(100)-oriented PtNi2 surface [C2/m], 11.6 Å thick layer by MEAM (force field) → surface energy 2.2 J/m2